DD-RSH-CAM predicts that a silver interstitial in BaAgAs (P6<sub>3</sub>/mmc, No. 194) (remark: further charges may be stable) has a (+1/-1) level relative to the valence band maximum of 0.41 eV and a (+1/-1) level's depth below the conduction band minimum of 0.29 eV.

r2SCAN+rVV10 with HSE06 band edges predicts that Mn on Bi's site in AcBi3S6 (P21/m) (site 2e at 0.34 0.25 0.9) (remark: further charges may be stable) has a (+4/+3) level relative to the valence band maximum of 0.15 eV and a (+4/+3) level's depth below the conduction band minimum of 1.89 eV.

DD-RSH-CAM predicts that a titanium substitutional on aluminum in AgAlSiSe<sub>4</sub> (I-4, No. 82) has a (+1/0) level relative to the valence band maximum of 0.61 eV and a (0/-1) level's depth below the conduction band minimum of 1.36 eV.

DD-RSH-CAM gives the sulfur vacancy in Dy<sub>4</sub>Te<sub>3</sub>S<sub>4</sub> (C2/m, No. 12) (4g site at (0, 0.28, 0)) (remark: further charges may be stable; 4f levels left out) a (+2/0) level relative to the valence band maximum of 1.54 eV and a (+2/0) level's depth below the conduction band minimum of 0.69 eV.

HSE06 predicts that the oxygen vacancy in Sm<sub>2</sub>CoScO<sub>6</sub> (P2<sub>1</sub>/c, No. 14) (on the 4e position, fractional coordinates 0.33, 0.03, 0.24) (remark: further charges may be stable; 4f levels left out) has a (+2/+1) level relative to the valence band maximum of 1.95 eV and a (+2/+1) level's depth below the conduction band minimum of 2.36 eV.

HSE06 gives the oxygen vacancy in Ba<sub>2</sub>ZnSi<sub>2</sub>O<sub>7</sub> (C2/c, No. 15) (frac. coords [0.2, 0.16, 0.76], Wyckoff symbol 8f) (remark: further charges may be stable) a (+2/0) level relative to the valence band maximum of 2.81 eV and a (+2/0) level's depth below the conduction band minimum of 3.10 eV.

r2SCAN with HSE06 band edges predicts that a fluorine substitutional on oxygen in ZnGa<sub>3</sub>ON<sub>3</sub> (P1, No. 1) (site 1a: 0.48 0.48 0.7) has a (+1/0) level relative to the valence band maximum of 2.58 eV.

HSE06 predicts that V on Bi's site in rhombohedral AgBiSe2 (R-3m) has an acceptor ionization energy (0/-1) of 0.26 eV and a (0/-1) level's depth below the conduction band minimum of 0.47 eV.

HSE06 predicts that interstitial H in marcasite-type RuTe2 (Pnnm) has a (+1/-1) level relative to the valence band maximum of 0.77 eV and a (+1/-1) level's depth below the conduction band minimum of 0.31 eV.

DD-RSH-CAM predicts that W on Sb's site in Bi3SbO7 (P-1) (site 1a at 0 0 0) has a (+1/0) level relative to the valence band maximum of 3.07 eV, a donor ionization energy (+1/0) of 1.11 eV, an acceptor ionization energy (0/-1) of 3.72 eV and a (0/-1) level's depth below the conduction band minimum of 0.46 eV.

DD-RSH-CAM gives a hydrogen interstitial defect in TlDySe<sub>2</sub> (R-3m, No. 166) (remark: 4f levels left out) a (+1/-1) level relative to the valence band maximum of 0.47 eV and a (+1/-1) level's depth below the conduction band minimum of 1.36 eV.

HSE06 predicts that Te vacancy in Cu2HfTe2Se (C2/m) (site 4i at 0.42 0 0.63) has a (+2/0) level relative to the valence band maximum of 0.09 eV and a (+2/0) level's depth below the conduction band minimum of 0.80 eV.

HSE06 predicts that Co on Sn's site in MgCdSn2As4 (I-4) (site 2d at 0 0.5 0.75) has a (-1/-2) level relative to the valence band maximum of 0.56 eV and a (-1/-2) level's depth below the conduction band minimum of 0.28 eV.

DD-RSH-CAM predicts that the arsenic vacancy in chalcopyrite GaSb<sub>0.5</sub>As<sub>0.5</sub> (remark: further charges may be stable) has a (+1/-1) level relative to the valence band maximum of 0.32 eV and a (+1/-1) level's depth below the conduction band minimum of 0.89 eV.

HSE06 gives a hydrogen interstitial defect in bismuth diselenide (BiSe<sub>2</sub>) (C2/m, No. 12) a (+1/-1) level relative to the valence band maximum of 0.66 eV and a (+1/-1) level's depth below the conduction band minimum of 0.37 eV.

r2SCAN with HSE06 band edges gives a gadolinium substitutional on copper in Cu<sub>2</sub>WO<sub>4</sub> (P-1, No. 2) (lattice site 2i, frac. coords [0.22, 0.7, 0.4]) (remark: further charges may be stable; 4f levels left out) a (+2/+1) level relative to the valence band maximum of 1.40 eV and a (+2/+1) level's depth below the conduction band minimum of 0.94 eV.

HSE06 predicts that a nitrogen substitutional on antimony in yttrium platinum antimonide (YPtSb) (F-43m, No. 216) (remark: further charges may be stable) has an acceptor ionization energy (0/-1) of 0.13 eV and a (0/-1) level's depth below the conduction band minimum of 0.66 eV.

r2SCAN with HSE06 band edges gives the vanadium vacancy in CaBi<sub>6</sub>V<sub>4</sub>O<sub>20</sub> (P-1, No. 2) (lattice site 2i, frac. coords [0.06, 0.27, 0.76]) a (+3/+2) level relative to the valence band maximum of 0.54 eV.

HSE06 predicts that a nitrogen substitutional on antimony in IrSb<sub>2</sub> (P2<sub>1</sub>/c, No. 14) (on the 4e position, fractional coordinates 0.16, 0.64, 0.32) (remark: further charges may be stable) has a (+2/+1) level relative to the valence band maximum of 0.08 eV, a (+2/+1) level's depth below the conduction band minimum of 0.68 eV, a (+1/0) level relative to the valence band maximum of 0.25 eV, a donor ionization energy (+1/0) of 0.51 eV, a (0/-2) level relative to the valence band maximum of 0.58 eV and a (0/-2) level's depth below the conduction band minimum of 0.18 eV.

HSE06 gives the oxygen vacancy in strontium molybdate(VI) (SrMoO<sub>4</sub>) (P2<sub>1</sub>/c, No. 14) (on the 4e position, fractional coordinates 0.12, 0.65, 0.61) a (-1/-2) level relative to the valence band maximum of 5.49 eV and a (-1/-2) level's depth below the conduction band minimum of 0.25 eV.

DD-RSH-CAM gives Cu vacancy in stannite Cu2CdSnS4 (I-42m) an acceptor ionization energy (0/-1) of 0.82 eV and a (0/-1) level's depth below the conduction band minimum of 0.86 eV.

r2SCAN with HSE06 band edges gives a tungsten interstitial defect in ordered PbZr<sub>0.5</sub>Ti<sub>0.5</sub>O<sub>3</sub> (R3m, No. 160) (remark: further charges may be stable) a (+6/+4) level relative to the valence band maximum of 2.27 eV, a (+6/+4) level's depth below the conduction band minimum of 1.62 eV, a (+4/+3) level relative to the valence band maximum of 2.48 eV, a (+4/+3) level's depth below the conduction band minimum of 1.40 eV, a (+3/+2) level relative to the valence band maximum of 2.75 eV and a (+3/+2) level's depth below the conduction band minimum of 1.13 eV.

HSE06 gives a fluorine substitutional on sulfur in Cu<sub>2</sub>CdSnSe<sub>2</sub>S<sub>2</sub> (C2, No. 5) (remark: further charges may be stable) a (+1/-1) level relative to the valence band maximum of 0.80 eV and a (+1/-1) level's depth below the conduction band minimum of 0.06 eV.

HSE06 gives the sulfur vacancy in stannite CuZn<sub>2</sub>InS<sub>4</sub> (I-42m, No. 121) a (+2/0) level relative to the valence band maximum of 0.52 eV and a (+2/0) level's depth below the conduction band minimum of 1.53 eV.

HSE06 predicts that Ba on Si's site in 3C-SiC (F-43m) has a (+2/+1) level relative to the valence band maximum of 0.79 eV, a (+2/+1) level's depth below the conduction band minimum of 1.44 eV, a (+1/0) level relative to the valence band maximum of 1.31 eV, a donor ionization energy (+1/0) of 0.92 eV, an acceptor ionization energy (0/-1) of 1.76 eV and a (0/-1) level's depth below the conduction band minimum of 0.47 eV.

HSE06 gives an oxygen divacancy in monoclinic gallia (remark: v_O–v_O(+4) is lower with its parts further apart) a (+4/+2) level relative to the valence band maximum of 1.97 eV and a (+4/+2) level's depth below the conduction band minimum of 2.23 eV.

HSE06 predicts that a hydrogen interstitial defect in alpha-germanium(II) telluride has a (+1/-1) level relative to the valence band maximum of 0.50 eV and a (+1/-1) level's depth below the conduction band minimum of 0.23 eV.

DD-RSH-CAM gives a hydrogen interstitial defect in ordered In<sub>0.25</sub>Al<sub>0.75</sub>Sb (P-43m, No. 215) a (+1/-1) level relative to the valence band maximum of 0.65 eV and a (+1/-1) level's depth below the conduction band minimum of 0.89 eV.

r²SCAN predicts that a nickel interstitial defect in a-O<sub>71.43</sub>Ta<sub>28.57</sub> (avg. over sites) (remark: the same calculation in HSE06 failed its lab check; a learned potential made the glass) has a (+4/+3) level relative to the valence band maximum of 0.16 eV and a (+4/+2) level relative to the valence band maximum of 0.34 eV.

HSE06 gives a zinc interstitial defect in cubic gallium monoarsenide a (+2/+1) level relative to the valence band maximum of 0.96 eV, a (+2/+1) level's depth below the conduction band minimum of 0.40 eV, a (+1/0) level relative to the valence band maximum of 1.25 eV and a donor ionization energy (+1/0) of 0.11 eV.

PBE0 predicts that a silicon substitutional on aluminum next to a hydrogen interstitial defect in rhombohedral lanthanum aluminum oxide (R-3c, No. 167) (remark: Si_Al–H_i(+2) is lower with its parts further apart) has a (+2/0) level relative to the valence band maximum of 4.45 eV.

HSE06 predicts that the magnesium vacancy in ordered Mg<sub>0.75</sub>Zn<sub>0.25</sub>Te (P-43m, No. 215) (remark: further charges may be stable) has a (+3/+2) level relative to the valence band maximum of 0.03 eV.